Mg5Zn3O8 [No. 10], magnesium-site gallium (site 3 of 3), site fraction 1/10; PET-OMat-S+D3(BJ) (machine-learned potential); substitutional energy 4.17 eV
Cu4CrSe4 [No. 121], chromium-site molybdenum, site fraction 1/4; GGA-PBEsol; substitutional energy 0.46 eV
YRh5SnP2 [P4/mmm], Si substituting for Sn, 1 in 4; HSE06; substitutional energy 0.53 eV
LaY4Cu5 [No. 123], yttrium-site lutetium (site 2 of 2), site fraction 1/16; PET-OMat-S (machine-learned potential); substitutional energy -0.06 eV
Ga3Al3P4As2 [No. 115], gallium-site mercury (next to 4 As), site fraction 1/12; PET-OMat-S+D3(BJ) (machine-learned potential); substitutional energy 1.58 eV
Cs2CaCd2Te4 [No. 2], cesium-site strontium, site fraction 1/8; r²SCAN+rVV10+SOC (remark: doubtful: it includes the strain energy of another functional's geometry); substitutional energy 0.72 eV
Cd3Zn2S3Te2 [Cm], Al substituting for Cd (site 2 of 3), 1 in 9; HSE06 (remark: doubtful: it includes the strain energy of another functional's geometry); substitutional energy 0.90 eV
HfZr2TaSe8 [No. 10], selenium-site sulfur (site 3 of 4), site fraction 1/16; rev-vdW-DF2; substitutional energy -0.54 eV
Cu2SiSe3 [No. 44], selenium-site antimony (next to 3 Cu and 1 Si), site fraction 1/15; SOGGA; substitutional energy 1.60 eV
WPt6Cu [No. 123], platinum-site cobalt (next to 4 Cu and 8 Pt), site fraction 1/24; HSE06; substitutional energy -0.64 eV
HfSnTe4 [No. 156], tin-site indium, site fraction 1/4; rev-vdW-DF2; substitutional energy -0.03 eV
ZrS [No. 129], zirconium-site silver, site fraction 1/16; GGA-PBEsol; substitutional energy 2.40 eV
Y2Pd5Cu5 [No. 47], palladium-site platinum (next to 4 Cu, 5 Pd and 3 Y), site fraction 1/10; r²SCAN-L (remark: doubtful: it includes the strain energy of another functional's geometry); substitutional energy -0.38 eV
L12 VIr3, iridium-site tungsten, site fraction 1/24; SG4 (remark: doubtful: it includes the strain energy of another functional's geometry); substitutional energy 0.67 eV
Mg2InBi [No. 123], bismuth-site antimony, site fraction 1/8; r²SCAN; substitutional energy -0.19 eV
Ni4GeSi [No. 99], nickel-site platinum (12-fold site), site fraction 1/16; r²SCAN; substitutional energy 0.25 eV
FeCo2Ga [Fm-3m], Be substituting for Fe, 1 in 8; r²SCAN (remark: doubtful: it includes the strain energy of another functional's geometry); substitutional energy 0.99 eV
CuO [No. 131], copper-site gold, site fraction 1/16; TM (remark: doubtful: it includes the strain energy of another functional's geometry); substitutional energy 1.37 eV
Sn8Si7C [No. 8], tin-site indium (site 2 of 8), site fraction 1/24; r²SCAN (remark: doubtful: it includes the strain energy of another functional's geometry); substitutional energy 0.23 eV
CaMg3C4O12 [No. 155], oxygen-site selenium (site 2 of 3), site fraction 1/24; PBEsol+D3(BJ) (remark: doubtful: it includes the strain energy of another functional's geometry); substitutional energy 5.74 eV
Pd2Ag7 [No. 162], silver-site gold (next to 10 Ag and 2 Pd), site fraction 1/21; GGA-PBEsol; substitutional energy -0.16 eV
HfTi5N6 [No. 123], nitrogen-site carbon (site 3 of 4), site fraction 1/24; GGA-PBEsol (remark: doubtful); substitutional energy 1.70 eV
MnTe2 [P-3m1], V substituting for Mn, 1 in 9; MACE-MPA-0 (machine-learned potential) (remark: doubtful: it includes the strain energy of another functional's geometry); substitutional energy -0.12 eV
ZrTi3V2C6 [No. 12], vanadium-site lead, site fraction 1/6; PET-OMat-S (machine-learned potential); substitutional energy 7.78 eV